DFT results

PdNiCs2C4N4Br2 (space group I4/mmm, tetragonal); PBEsol+SOC; computed band gap: 0.65 eV
Y3Rh2Ag intermetallic (space group P4/mmm, tetragonal); PBEsol+DMFT; computed band gap: 0.00 eV
MgAg3Ga3 intermetallic (space group R-3m, rhombohedral); HSEsol; computed band gap: 0.00 eV
ordered Mg0.4Zn0.6S0.4Te0.6 (space group R3m, rhombohedral); DFT (LDA); computed band gap: 0.67 eV
Al3InBAs5(11-20) slab (space group R3m, rhombohedral), t_film = 3.9 Å; DFT-HSE06; computed band gap: 2.15 eV
Pd3Cu7 intermetallic (space group C2/m, monoclinic); BEEF-vdW; computed band gap: 0.00 eV
MoSiGe (space group Cmmm); DFT-HSE06; computed band gap: 0.00 eV
perovskite YGaO3 (space group Pnma), (100) surface, 8.3 Å film; DFT-HSE06; computed band gap: 4.22 eV